Formula & Symmetry & System & Theory & Remark & Result \\
\hline
Ca3PbF8 & Pm-3m & - & rMS-RPBEl & - & CBM effective mass 1.11 m₀ \\
HfTa₃P₄ & Pm3̄m, no. 221 & - & PET-OMAD-S (machine-learned potential) & - & bulk modulus K 186 GPa \\
RbMg₄SbBi₂ & P4/mmm, no. 123 & - & hybrid DFT (HSE06) & - & calculated minimum vertical band gap 1.313 eV \\
Cd₂ScGe & P4/mmm, no. 123 & same cell size and shape as Mg₂ScGe & DFT (LDA) & doubtful & ⟨v_F⟩ 7.569 10⁵ m/s \\
NaKS & P4/nmm & - & DFT (PBEsol) & - & V/N 27.2 Å^3/atom \\
ScTi₂N & Cmmm, no. 65 & - & DFT (LDA) & - & E_form -1.16 eV atom⁻¹ \\
Sc₂TiGaC & P4/mmm, no. 123 & - & PET-OMat-S (machine-learned potential) & without LO-TO splitting & top zone-centre optical mode 586 cm⁻¹ \\
MoSn₃S₆Se₂ & C2/m, no. 12 & - & PET-OMat-S (machine-learned potential) & - & Hill shear modulus 21.26 GPa; E_Hill 52.19 GPa; Poisson's ratio (Voigt–Reuss–Hill average) 0.227; isotropic aggregate V_P 3.695 km s⁻¹; transverse sound velocity v_t of the polycrystalline aggregate 2.196 km s⁻¹; elastic Debye temperature θ_D 247.0 K \\